The band of the symmetric Hf-N stretch of N bonded to two C and Hf (mixed with the rock of CH3 bonded to N; symmetric N-C stretch of CH3 bonded to N; one mode per cell) at the reacting site after the step Zn-O-H* + Hf(NMe2)4 → Zn-O-Hf(NMe2)3* + HNMe2 (earlier: ZnMe2 binds at O-H and loses Me as CH4, then H2O replaces the grafted group's Me with OH, releasing CH4) on Q³ α-cristobalite SiO2(101) surface (4.9 SiOH nm⁻²) (A_cell = 1.6 nm²) was studied in r2SCAN+rVV10 (remark: not checked against measurements; the product may have lower forms), where its absolute IR intensity A per cell (E-field perpendicular to the surface) equals 13 km/mol.